Calculated properties

* Ta₂Nb₂MoP₅ (tantalum niobium molybdenum phosphide) (P6̄m2), neutral interstitial Ta, 30-atom simulation cell: DFT (PBEsol) density of states within about 0.4 eV of the Fermi level 0.383 states/eV per atom
* MgIn₂SnAs₄ (magnesium indium tin arsenide) (I4̄2m), Mg-site Bi, 1 of 5 replaced: TASK computed widest gap near the Fermi level 0.769 eV, computed gap between filled and empty levels 0.000 eV
* ordered SnS₁.₅Te₀.₅ (P1), neutral S vacancy (site 2 of 6), 24-atom host supercell, chemical potentials taken from the elemental phases: rVV10 formation energy 1.39 eV
* Pd₂₅Ge₉ (palladium germanide) (P3̄), Ge-site Sn (8-fold site), 1 of 9 replaced: PET-MAD-S 1.6 (machine-learned potential) substitution energy 0.18 eV
* Ti₃Zn₂N (titanium zinc nitride) (P4₁32), (001) face, slab thickness = 6.8 Å: HISS work function 3.72 eV
* ilmenite CdSnO3 (R-3), Te substituting for Sn, 1 in 8: TM computed widest gap near the Fermi level 0.883 eV, computed gap between filled and empty levels 0.883 eV; vs experiment: undoped CdSnO3 (ilmenite, R-3): band gap = 3.07 eV
* Sc₂N (scandium nitride) (R3̄m), (112̄0) face, slab thickness = 9.6 Å: DFT-LDA work function 3.11 eV
* InGaAl₂P₄ (indium gallium aluminum phosphide) (Amm2), In-site Pb, 1 of 4 replaced: HSE06 hybrid DFT computed widest gap near the Fermi level 1.212 eV, computed gap between filled and empty levels 0.000 eV